First-principles data

Cl-passivated Ge(111), one Cl per top Ge, with 21.7 nm⁻² O added by adsorption, reaction 1/2 O2(g) → O(surface), periodic surface cell, 1.25 nm² in area
functional: RPBE//r2SCAN+rVV10
remark: r2SCAN+rVV10 missed its lab check on metals; a rebuilt layer, which a real surface needn't reach
mean reaction energy (from zero up to this coverage): -2.05 eV
mean reaction energy (from 14.4 per nm² up to this coverage): -2.28 eV

β-Si3N4(10-10) with 4.5 NH2 and 4.5 NH per nm², after replacing 3.0 NH2 per nm² by Cl, reaction NH2(surface) + 1/2 Cl2(g) → Cl(surface) + 1/2 N2(g) + H2(g), periodic surface cell, 1.32 nm² in area
functional: HSE06//r2SCAN+rVV10
remark: not checked against measurements
mean reaction energy (from zero up to this coverage): -0.10 eV

F/Nb(110) with 9.8 F atoms nm⁻² adsorbed on the originally clean surface, reaction F(g) → F(surface), periodic surface cell, 0.92 nm² in area
functional: rev-vdW-DF2//r2SCAN+rVV10
remark: r2SCAN+rVV10 missed its lab check
mean reaction energy (from zero up to this coverage): -5.94 eV

initially bare rutile TiO2(110), after replacing 3.5 O per nm² by S, reaction O(surface) + H2S(g) → S(surface) + H2O(g), 1.15 nm² cell
functional: HSE06//r2SCAN+rVV10
remark: not checked against measurements; sensitive to the slab's thickness
mean reaction energy (from zero up to this coverage): 0.63 eV
mean reaction energy (from 2.6 per nm² up to this coverage): 0.48 eV

O/Ag(111) with 20.8 O atoms nm⁻² adsorbed on the originally clean surface, reaction O(g) → O(surface), periodic surface cell, 0.86 nm² in area
functional: rev-vdW-DF2//r2SCAN+rVV10
remark: r2SCAN+rVV10 missed its lab check; a rebuilt layer, which a real surface needn't reach; the slab may be too thin
mean reaction energy (from zero up to this coverage): -3.46 eV

initially bare amorphous Al2O3, after replacing 0.9 O per nm² by 2 Br each, reaction O(surface) + Br2(g) → 2 Br(surface) + 1/2 O2(g), 1.11 nm² cell
functional: HSE06//r2SCAN+rVV10
remark: not checked against measurements; a rebuilt layer, which a real surface needn't reach; one patch of a glass that a learned potential made
mean reaction energy (from zero up to this coverage): -0.35 eV

4H-SiC(0001), with one H on each top Si atom, after replacing 9.2 H per nm² by I, reaction H(surface) + HI(g) → I(surface) + H2(g), 0.98 nm² cell
functional: RPA@PBEsol//r2SCAN+rVV10
remark: r2SCAN+rVV10 missed its lab check on metals; a rebuilt layer, which a real surface needn't reach; on the hexagonally stacked one of this polytype's two terraces
mean reaction energy (from zero up to this coverage): 0.25 eV

S/Al(100) with 3.1 S atoms nm⁻² adsorbed on the originally clean surface, reaction H2S(g) → S(surface) + H2(g), periodic surface cell, 1.27 nm² in area
functional: RPBE//r2SCAN+rVV10
remark: r2SCAN+rVV10 missed its lab check; a rebuilt layer, which a real surface needn't reach
mean reaction energy (from zero up to this coverage): -1.44 eV

GaN(0001), with NH2 on three in four of the top Ga atoms and NH3 on the rest, after replacing 8.6 NH2 per nm² by Cl, reaction NH2(surface) + HCl(g) → Cl(surface) + NH3(g), 1.05 nm² cell
functional: HSE06//r2SCAN+rVV10
remark: not checked against measurements; the polar slab has an unscreened field
mean reaction energy (from zero up to this coverage): -0.82 eV
mean reaction energy (from 5.7 per nm² up to this coverage): -0.49 eV

reconstructed fluorinated monoclinic ZrO2(-111) surface bearing F, after adsorption of 6.0 HF/nm², reaction HF(g) → HF(surface, split or whole), periodic surface cell, 1.33 nm² in area
functional: RPBE//r2SCAN+rVV10
remark: not checked against measurements; a rebuilt layer, which a real surface needn't reach
mean reaction energy (from 4.5 per nm² up to this coverage): -0.58 eV

initially bare Rh(111), after adsorbing 1.3 N per nm², reaction 1/2 N2(g) → N(surface), 0.75 nm² cell
functional: RPBE//r2SCAN+rVV10
remark: r2SCAN+rVV10 missed its lab check; its electronic state is in doubt; r2SCAN+rVV10's magnetism here may be an artefact
mean reaction energy (from zero up to this coverage): -0.03 eV

surface obtained from bare rutile SnO2(110) by removing 7.0 O per nm² and incorporating 2 Br for every O lost, reaction O(surface) + Br2(g) → 2 Br(surface) + 1/2 O2(g), periodic surface cell, 1.29 nm² in area
functional: rev-vdW-DF2//r2SCAN+rVV10
remark: not checked against measurements; a rebuilt layer, which a real surface needn't reach; sensitive to the slab's thickness
mean reaction energy (from zero up to this coverage): 0.73 eV

tetragonal SrTiO3(001) (SrO termination), clean at the outset, carrying 2.5 adsorbed HCl per nm², reaction HCl(g) → HCl(surface, split or whole), periodic surface cell, 1.21 nm² in area
functional: rev-vdW-DF2//r2SCAN+rVV10
remark: not checked against measurements
mean reaction energy (from zero up to this coverage): -2.25 eV
mean reaction energy (from 0.8 per nm² up to this coverage): -2.14 eV

surface formed by adsorbing 7.5 HF per nm² on fluorinated rutile GeO2(110) with terminal and bridging F coverages of 5.6 and 5.6 nm⁻², respectively, reaction HF(g) → HF(surface, split or whole), periodic surface cell, 1.07 nm² in area
functional: rev-vdW-DF2//r2SCAN+rVV10
remark: not checked against measurements; a rebuilt layer, which a real surface needn't reach; sensitive to the slab's thickness
mean reaction energy (from zero up to this coverage): -0.61 eV
mean reaction energy (from 5.6 per nm² up to this coverage): -0.78 eV

initially unpassivated AlN(10-10) with chlorine adsorbed to an areal density of 8.6 atoms/nm², reaction HCl(g) → Cl(surface) + 1/2 H2(g), periodic surface cell, 0.93 nm² in area
functional: RPBE//r2SCAN+rVV10
remark: not checked against measurements; a rebuilt layer, which a real surface needn't reach
mean reaction energy (from zero up to this coverage): -0.55 eV

clean (2×2) adatom-reconstructed Si(111) surface, with rest atoms, after uptake of 2.6 Br atoms/nm², reaction HBr(g) → Br(surface) + 1/2 H2(g), periodic surface cell, 1.53 nm² in area
functional: rev-vdW-DF2//r2SCAN+rVV10
remark: r2SCAN+rVV10 missed its lab check on metals
mean reaction energy (from zero up to this coverage): -1.78 eV

rearranged bare-surface C54-TiSi2(001) with 23.0 F atoms per nm² adsorbed, reaction HF(g) → F(surface) + 1/2 H2(g), periodic surface cell, 1.57 nm² in area
functional: r2SCAN+rVV10
remark: not checked against measurements; a rebuilt layer, which a real surface needn't reach; r2SCAN+rVV10's magnetism here may be an artefact
mean reaction energy (from zero up to this coverage): -1.50 eV

initially unpassivated ZrN(100) with oxygen adsorbed to an areal density of 14.3 atoms/nm², reaction H2O(g) → O(surface) + H2(g), periodic surface cell, 0.84 nm² in area
functional: r2SCAN+rVV10
remark: not checked against measurements; a rebuilt layer, which a real surface needn't reach; the slab may be too thin
mean reaction energy (from zero up to this coverage): -1.46 eV

F/Ir(100) with 13.6 F atoms nm⁻² adsorbed on the originally clean surface, reaction HF(g) → F(surface) + 1/2 H2(g), periodic surface cell, 1.18 nm² in area
functional: r2SCAN+rVV10
remark: this method missed its lab check
mean reaction energy (from zero up to this coverage): 0.09 eV

initially bare α-quartz SiO2(0001), closed by siloxane bridges, after replacing 3.5 O per nm² by S, reaction O(surface) + 1/2 S2(g) → S(surface) + 1/2 O2(g), periodic surface cell, 1.44 nm² in area
functional: HSE06//r2SCAN+rVV10
remark: not checked against measurements
mean reaction energy (from zero up to this coverage): 2.95 eV

F/Pd(111) with 22.9 F atoms nm⁻² adsorbed on the originally clean surface, reaction F(g) → F(surface), periodic surface cell, 0.79 nm² in area
functional: rev-vdW-DF2//r2SCAN+rVV10
remark: r2SCAN+rVV10 missed its lab check; a rebuilt layer, which a real surface needn't reach; r2SCAN+rVV10's magnetism here may be an artefact
mean reaction energy (from zero up to this coverage): -3.04 eV

initially unpassivated InP(110) with chlorine adsorbed to an areal density of 1.4 atoms/nm², reaction HCl(g) → Cl(surface) + 1/2 H2(g), periodic surface cell, 1.47 nm² in area
functional: RPBE//r2SCAN+rVV10
remark: r2SCAN+rVV10 missed its lab check on metals; a rebuilt layer, which a real surface needn't reach
mean reaction energy (from zero up to this coverage): -0.55 eV

fluorinated bixbyite Y2O3(111), with 3.1 bridging F per nm², after adsorbing 3.1 HF per nm², reaction HF(g) → HF(surface, split or whole), 1.94 nm² cell
functional: RPBE//r2SCAN+rVV10
remark: not checked against measurements; a rebuilt layer, which a real surface needn't reach
mean reaction energy (from zero up to this coverage): -1.64 eV
mean reaction energy (from 2.1 per nm² up to this coverage): -1.63 eV